First-principles data

DFT-HSE06 run on Zn on Hf's site near the interface of amorphous HfO2 on amorphous InGaZn4O7, 1.7 Å into the amorphous HfO2 from interface 1, at a site bonded to 7 O (remark: one site in one model; shallow levels aren't counted; includes a wider rearrangement of the stack) finished: energetically favored charge state with the Fermi level at the top of the valence band of amorphous InGaZn4O7 = -1 e, q at EF = E_CBM of amorphous InGaZn4O7 = -2 e